DFT results

According to ωB97M-V/SMD//B3LYP-D4, low-k OSG Si-C scission by F⁻(aq) with NH4⁺(aq) (cluster model Si(OSiH3)(OH)2-CH3) (3 further explicit waters, etchant at 1 mol/L, its parts already together, associative path) (remark: this method missed its lab check) has an effective activation Gibbs energy at 25 °C (maximum rise above the lowest preceding minimum, reactants included) of 164.4 kJ mol⁻¹ and a per-bond log10 TST rate (rate in s⁻¹) for 1 M preassociated etchant at T = 25 °C of -16.0.
At the LAK on r2SCAN geometries level, an O atom (bonded to 1 Ga and 2 Zn at 1.81 to 2.01 Å) in amorphous 5:1:3 indium-gallium-zinc oxide (defect-free, quenched sample 6) (remark: such values missed their lab check; a learned potential made the glass) shows a ¹⁷O C_Q of 2.98 MHz.
At the r2SCAN+rVV10//rev-vdW-DF2 level, the reaction AlClI3* → AlClI2* + I* on Al-terminated NiAl(100) (remark: this method puts whole depositions too far uphill; an adsorbate has partly split) shows a ΔE_rxn (species adsorbed separately) of -0.22 eV.
At the r²SCAN level, interstitial O next to interstitial O in monoclinic ZrO2 [P21/c] (charge +1, at a 3-fold site of O, C1 symmetry, atom: the defect's O with the shorter distance to its nearest O, with 1 O and 3 Zr as neighbours) shows an Einstein frequency along the stiffest axis (all other atoms fixed) of 673 1/cm, a ν̃_E (intermediate-stiffness axis, all other atoms fixed) of 450 1/cm and an Einstein wavenumber along the softest principal axis (all other atoms fixed) of 292 1/cm.
According to HSE06, the lutetium–scandium complex (Lu_{Hf}–Sc_{Hf}) in monoclinic hafnium oxide (charge -1, spin 1/2, about C1 symmetry, nucleus: Sc with 7 O at 2.06 to 2.25 Å, part of the defect, 2.1 Å from the atom with the most spin) (remark: this charge is never the stable one) has a net spin within the atom's Voronoi cell of -0.012 electrons, a s-orbital spin population in the atom's PAW sphere of -0.002 electrons, a p-projected spin magnetization within the atom's PAW sphere of -0.003 electrons and a Nd↑ − Nd↓ in the atom's PAW sphere of -0.014 electrons.
According to LAK with a full core hole on r2SCAN geometries, an O atom (neighbours Ga at 1.83 Å (which has 4 O), Ga at 1.86 Å (4 O), In at 2.17 Å (5 O); 2.64 Å from the defect) at an O vacancy (charge 0; the missing O was bonded to 2 In and 2 Ga; nearest metals Ga at 1.5 Å, In at 1.8 Å, In at 2.2 Å, Ga at 2.5 Å and Ga at 3.7 Å) in amorphous In-Ga mixed oxide with a molar In-to-Ga ratio of 1:2 (1 eV broadening, energy scale calibrated to ZnO's measured peak) (remark: not checked against measurements; a learned potential made the glass) has an O K-edge XAS peak cross-section (1st of 3 peaks) of 1.04 Mb, an O K-edge XANES peak height (absolute cross section, 2nd of 3 peaks) of 1.16 Mb and a σ_abs at the 3rd of 3 O K-edge peaks of 0.56 Mb.
According to r2SCAN ΔSCF on r2SCAN+rVV10 geometries, a surface Co atom (bonded to 9 Co, and to In of the adsorbate; level with the adsorbate-free surface's top heavy atom; one of 2 alike) beside the adsorbed product of the step InMe3 → InMe2* + Me* on uncovered (0001) face of cobalt (coverage 1.19 per nm²) (remark: its lab check passed, but had no case like this; the product may have lower forms; about the mean of a spin-split line) has a Co 2p3/2 BE shift from the substrate signal of -0.05 eV, an initial-state Co 2p3/2 chemical shift referenced to the substrate signal of -0.12 eV and a Co 2p3/2 final-state shift vs. the substrate line of 0.07 eV.
According to r2SCAN+rVV10, a shorted capacitor of polar (Pca21) Hf0.5Zr0.5O2 (001) between O-ended RuO2(100) electrodes (8 cation planes thick, ordered alloy, rutile RuO2 strained to fit the film, abrupt single-domain model, polarization counted from cubic fluorite, with 1/2 O added for each outermost cation at its top interface, at the bottom electrode) (remark: this method missed its lab check; sensitive to spin; includes any change in the interface's bonding) has a switching-induced shift of the electron injection barrier (P away from minus toward the electrode) of 1.40 eV and an effective screening length of the metal–ferroelectric interface of 0.146 angstrom.